DFT results

[r2SCAN] NiGd3 [Pnma, no. 62]: magnetization = 2.53 T, spin polarization ratio at the Fermi level = 16 %
[r2SCAN] SnV6Ge [Pm-3, no. 200], 119Sn Mössbauer spectroscopy: δ(Sn) relative to CaSnO3 or SnO2 = 1.45 mm/s, tin quadrupole splitting Δ = 0.03 mm/s, EFG tensor eigenvalue Vzz for Sn = -0.38 ×10²¹ V/m², Sn quadrupolar asymmetry parameter ηQ = 0.51
[r2SCAN+U] SnHfNi2O6 [R3, no. 146]: net magnetization = 0.00 μB per atom
[r2SCAN] Ga2In9Mg [P4/mmm, no. 123]: lightness in the CIE L*a*b* color space = 96, CIE a* = 0.00, b* value = 0.00, C* = 0.00
[r2SCAN+U] YbTi(PO4)2 [C2/m]: m(Yb) = 0.61 μB, m(Ti) = -0.45 μB
[r2SCAN] Ga2Pd4MgSc [R-3m, no. 166]: EFG tensor eigenvalue Vzz for Sc = 0.28 ×10²¹ V/m², Sc quadrupolar asymmetry parameter ηQ = 0.00, magnitude of e²qQ/h at the Sc site = 1.51 MHz, maximum scandium nuclear quadrupole resonance (NQR) frequency = 0.323 MHz, EFG tensor eigenvalue Vzz for Mg = -0.14 ×10²¹ V/m², Mg quadrupolar asymmetry parameter ηQ = 0.00
[r2SCAN+rVV10] Ba2CrSe4 [Pnma]: theoretical energy gap = 0.37 eV
[r2SCAN] Pd2NiSe4 [C2/m, no. 12]: ε″ (interband, 0.5 eV) = 119, ε″ (interband, 0.75 eV) = 81, ε″ (interband, 1 eV) = 51, ε″ (interband, 1.25 eV) = 36, ε″ (interband, 1.5 eV) = 24, ε″ (interband, 2 eV) = 14
[r2SCAN] Al9Rh3La2 [Cmcm, no. 63]: ε″ (interband, 3 eV) = 19, ε″ (interband, 5 eV) = 10
[r2SCAN] PtLaO3 [P21/m, no. 11]: E_form = -2.14 eV/atom
[r2SCAN] Ga4AuIr3La2 [P-4m2, no. 115]: EFG tensor eigenvalue Vzz for La = 5.89 ×10²¹ V/m², La quadrupolar asymmetry parameter ηQ = 0.44, magnitude of e²qQ/h at the La site = 29.3 MHz, maximum lanthanum nuclear quadrupole resonance (NQR) frequency = 6.16 MHz
[r2SCAN] Zn2Rh3Fe [P4/mmm, no. 123]: EFG tensor eigenvalue Vzz for Fe = 0.68 ×10²¹ V/m², Fe quadrupolar asymmetry parameter ηQ = 0.00, EFG tensor eigenvalue Vzz for Zn = -0.27 ×10²¹ V/m², Zn quadrupolar asymmetry parameter ηQ = 0.00, magnitude of e²qQ/h at the Zn site = 0.805 MHz, maximum zinc nuclear quadrupole resonance (NQR) frequency = 0.242 MHz
[r2SCAN] GaCoGe [P4/nmm, no. 129]: magnitude of e²qQ/h at the Ga site = 21.6 MHz, maximum gallium nuclear quadrupole resonance (NQR) frequency = 10.8 MHz, EFG tensor eigenvalue Vzz for Ge = -6.71 ×10²¹ V/m², Ge quadrupolar asymmetry parameter ηQ = 0.00, magnitude of e²qQ/h at the Ge site = 31.8 MHz, maximum germanium nuclear quadrupole resonance (NQR) frequency = 5.30 MHz
[r2SCAN+U] SrMnP2O8 [P-1, no. 2]: average Bader volume of Sr = 17.0 Å3, average Bader volume of Mn = 7.1 Å3, average Bader volume of P = 2.9 Å3, average Bader volume of O = 15.0 Å3
[r2SCAN+rVV10] YPmTl2Se4 [P2/m, no. 10]: DOS effective mass md* of the conduction band = 1.4 m_e, conduction band effective density of states Nc at 300 K = 4.4e+19 cm^-3, energy separation between the two lowest conduction bands = 0.07 eV, valence-band hole effective mass = 0.28 m_e, valence band DOS mass = 0.30 m_e, effective density of states in the valence band at 300 K = 4.1e+18 cm^-3
[r2SCAN shifted to the HSE06 gap] KTaWO6 [Ima2]: static index of refraction (electronic only) = 1.99, ε_inf = 3.96, refractive index at 589 nm = 2.05, Δn (long-wavelength limit) = 0.053, birefringence at 589 nm = 0.063, V-number = 23